Simulation summary

TS1 for OH⁻ cleavage of the Si-O bond in Si(CH₃)(OH)₂-OSiH₃, a cluster model of low-k organosilicate glass, in water, 2 further explicit waters, etchant at 1 mol/L, associative path; at this point: Si-O forms | ωB97M-V/SMD//B3LYP-D4 | Wiberg bond index of the Si–O bond to the leaving group 0.61 | IAO charge on the central Si atom 1.78 e | IAO charge q(O) of the leaving atom -1.04 e | Wiberg bond order of the Si–O bond being formed 0.22
first transition state in the aqueous cleavage of the Si-O bond of Si(CH3)(OH)2-OSi(OH)3 (a cluster model of a low-k organosilicate) by H3PO4 with H3O⁺, 3 further explicit waters, etchant at 1 mol/L, its parts already together, associative path; at this point: Si-O forms and H transfer | ωB97M-V/SMD//B3LYP-D4 | Wiberg bond index of the Si–O bond to the leaving group 0.72 | IAO charge on the central Si atom 1.81 e | IAO charge q(O) of the leaving atom -1.01 e | Wiberg bond order of the Si–O bond being formed 0.20